We ran r²SCAN+rVV10 on Rb7O2BrCl2 in Imm2 and found that its occupation n_3p per Cl atom is 5.8 and its chlorine 3p band centre (filled states only, valence band top at zero) is -3.98 eV.